First-principles data

| crystal | symmetry | system | method | E_vac − E_CBM [eV] |
|---|---|---|---|---|
| Ba3Cd2As4(010) slab | C2/m | slab thickness = 9.3 Å | DFT-PBE | 3.04 |